Computed values

compound & space group & functional & remark & m$_e$* [mₑ] \\
\hline
NbO$_2$F (niobium dioxyfluoride) & Amm2 & PBEsol & doubtful & 0.46 \\